First-principles data

ZnInGaO4 (R3m), W on Zn's site; DD-RSH-CAM (remark: spin-orbit coupling matters here, and is left out; less sure for a partly filled d or f shell; the host's gap may be too wide); (3+/4+) CTL above the VBM 3.10 eV; (3+/4+) CTL below the CBM 1.37 eV; (2+/3+) CTL above the VBM 3.48 eV; (2+/3+) CTL below the CBM 0.99 eV
a vacancy of Se beside a vacancy of Se in the same plane in free-standing monolayer 1T-SnSe2; rev-vdW-DF2 (remark: a shallow level, mostly set by the cell's size; depends on the cell's size; such values missed their lab check); (+/2+) CTL above the VBM -0.10 eV; (+/2+) CTL below the CBM 0.81 eV; vacuum-referenced (+2/+1) charge transition level -6.27 eV